{"compound": "Ba3GeTe5", "space_group": "Pnma", "system": "temperature: 300", "method": "r2SCAN+rVV10", "κL,c(300 K) from DFT (r2SCAN) + phonon BTE [W/mK]": 0.30}